Simulation summary

- Ca2PtGaO6 in #14: r2SCAN meta-GGA interband ε2 (3 eV) 2.3, interband ε2 (5 eV) 4.9
- Nb3Zn3C in Fd-3m: r2SCAN meta-GGA interband ε2 (0.5 eV) 79, interband ε2 (0.75 eV) 49, interband ε2 (1 eV) 44, interband ε2 (1.25 eV) 27, interband ε2 (1.5 eV) 26, interband ε2 (2 eV) 23
- FeNiRh in Imm2: r2SCAN meta-GGA interband ε2 (0.5 eV) 32, interband ε2 (0.75 eV) 36, interband ε2 (1 eV) 42, interband ε2 (1.25 eV) 37, interband ε2 (1.5 eV) 40, interband ε2 (2 eV) 27
- TiPt2Cu in #59: r2SCAN meta-GGA interband ε2 (3 eV) 21, interband ε2 (5 eV) 8.2
- Sc4NCl5 in #12: r2SCAN meta-GGA interband ε2 (3 eV) 3.3, interband ε2 (5 eV) 0.93
- VCo2B4 in Immm: r2SCAN meta-GGA interband ε2 (3 eV) 14, interband ε2 (5 eV) 10
- La2PdAu3Ga4 in #115: r2SCAN meta-GGA interband ε2 (0.5 eV) 97, interband ε2 (0.75 eV) 51, interband ε2 (1 eV) 39, interband ε2 (1.25 eV) 24, interband ε2 (1.5 eV) 20, interband ε2 (2 eV) 17
- Sc3PtAg2 in #65: r2SCAN meta-GGA interband ε2 (3 eV) 7.1, interband ε2 (5 eV) 8.3
- Ni3InAs in #57: r2SCAN meta-GGA interband ε2 (0.5 eV) 82, interband ε2 (0.75 eV) 52, interband ε2 (1 eV) 39, interband ε2 (1.25 eV) 29, interband ε2 (1.5 eV) 21, interband ε2 (2 eV) 15
- Hf4Ga3 in #191: r2SCAN meta-GGA interband ε2 (3 eV) 16, interband ε2 (5 eV) 14
- Ba2Pt4Ge3Bi in #115: r2SCAN meta-GGA interband ε2 (3 eV) 8.1, interband ε2 (5 eV) 7.8
- Zr3Fe3CuGe2 in #189: r2SCAN meta-GGA interband ε2 (0.5 eV) 50, interband ε2 (0.75 eV) 45, interband ε2 (1 eV) 32, interband ε2 (1.25 eV) 28, interband ε2 (1.5 eV) 27, interband ε2 (2 eV) 20